Simulation summary

Li2Al2SiGe3O12 (P1); RPBE; hole effective mass (harmonic mean over directions): 2.443 m₀